interstitial hydrogen near the interface between amorphous HfO₂ and monolayer WS₂, 0.4 Å into the monolayer WS2 from interface 2, bonded to 1 O at charge +1, bonded to 1 Hf at charge -1
functional: TASK
remark: one site in one model; a metastable level in HSE06; the same calculation in HSE06 missed its lab check
Fermi level at the 0/-1 charge-state crossover, relative to the monolayer WS₂ VBM: 0.87 eV